Calculated properties

- Si2CGe (P3m1, No. 156), +2% biaxial strain in the (10-10) plane: PBE electronic density of states near the Fermi level (within about 0.2 eV) 0.239 states/eV per atom, mean in-plane normal stress in the tension-positive convention 3.956 GPa
- AlCu (P-1, No. 2): PBE electronic density of states near the Fermi level (within about 0.2 eV) 0.223 states/eV per atom
- NbMo (Cmmm): rSCAN electronic density of states near the Fermi level (within about 0.2 eV) 0.600 states/eV per atom, Fermi-surface average of vF 7.790 10⁵ m/s
- CoPd2Ni (Pmm2, No. 25): PBE electronic density of states near the Fermi level (within about 0.2 eV) 1.026 states/eV per atom, Fermi-surface average of vF 3.061 10⁵ m/s, spin polarisation near the Fermi level -72.14 %, maximum local spin moment 1.952 Bohr magnetons
- RuCoSi4 (R-3m, No. 166): WC electronic density of states near the Fermi level (within about 0.2 eV) 0.355 states/eV per atom
- CuZnSSe (P3m1, No. 156): PBE electronic density of states near the Fermi level (within about 0.2 eV) 0.485 states/eV per atom, Fermi-surface average of vF 3.853 10⁵ m/s
- Li4Na2HgPb (P4/mmm, No. 123), +1.6% biaxial strain in the (001) plane: WC electronic density of states near the Fermi level (within about 0.2 eV) 0.419 states/eV per atom
- Ba2SrSi6 (P-3m1, No. 164): PBEsol electronic density of states near the Fermi level (within about 0.2 eV) 0.308 states/eV per atom
- ScIn3C3 (P-6m2, No. 187): LDA electronic density of states near the Fermi level (within about 0.2 eV) 0.637 states/eV per atom
- Ir3MnN (Pm-3m, No. 221), on the lattice of Ir3CdN: PW91 electronic density of states near the Fermi level (within about 0.2 eV) 0.921 states/eV per atom, spin polarisation near the Fermi level -4.61 %, maximum local spin moment 3.972 Bohr magnetons
- IrPt (Pm-3m, No. 221): PBE electronic density of states near the Fermi level (within about 0.2 eV) 1.558 states/eV per atom
- TaNb2C3 (Immm, No. 71), +2% biaxial strain in the (001) plane, other dimensions held: LDA electronic density of states near the Fermi level (within about 0.2 eV) 0.344 states/eV per atom, energy relative to the unstrained structure 21.16 meV per atom, mean in-plane normal stress in the tension-positive convention 14.97 GPa
- TaNbCN (Pmm2, No. 25), on the lattice of TaWCN: PBEsol electronic density of states near the Fermi level (within about 0.2 eV) 0.479 states/eV per atom, Fermi-surface average of vF 4.095 10⁵ m/s
- C54 TiSi2: LDA electronic density of states near the Fermi level (within about 0.2 eV) 0.353 states/eV per atom
- Te (C2/m, No. 12): r2SCAN (remark: doubtful) electronic density of states near the Fermi level (within about 0.2 eV) 0.158 states/eV per atom
- MnAsTe3 (C2/m, No. 12): r2SCAN+rVV10 electronic density of states near the Fermi level (within about 0.2 eV) 0.306 states/eV per atom, maximum local spin moment 3.384 Bohr magnetons
- PdNiGe4 (R-3m, No. 166): LAK electronic density of states near the Fermi level (within about 0.2 eV) 0.346 states/eV per atom
- ZrTi2N3 (Immm, No. 71), -3% biaxial strain in the (001) plane, other dimensions held: r2SCAN+rVV10 electronic density of states near the Fermi level (within about 0.2 eV) 0.385 states/eV per atom
- LiPt4Au2Cd (Pmmm, No. 47): r2SCAN electronic density of states near the Fermi level (within about 0.2 eV) 0.414 states/eV per atom
- Sn2HfNbO6 (Fm-3m, No. 225): r2SCAN electronic density of states near the Fermi level (within about 0.2 eV) 0.440 states/eV per atom
- TiS2 (P63mc, No. 186): optB88-vdW electronic density of states near the Fermi level (within about 0.2 eV) 0.131 states/eV per atom, polycrystalline shear modulus in the Voigt-Reuss-Hill approximation 23.26 GPa, Hill Young's modulus EH 59.25 GPa, C11 142.4 GPa, C12 33.51 GPa, C13 13.81 GPa
- Na4TaO4 (I4/m, No. 87): LAK (remark: doubtful) electronic density of states near the Fermi level (within about 0.2 eV) 0.050 states/eV per atom
- CuAl3 (I4/mmm): PBE electronic density of states near the Fermi level (within about 0.2 eV) 0.339 states/eV per atom, Fermi-surface average of vF 12.79 10⁵ m/s
- TaCrMo2N4 (P-6m2), -1.5% uniaxial strain along [11-20]: r2SCAN electronic density of states near the Fermi level (within about 0.2 eV) 0.469 states/eV per atom, energy relative to the unstrained structure 3.643 meV per atom, uniaxial normal stress (compression negative) -8.096 GPa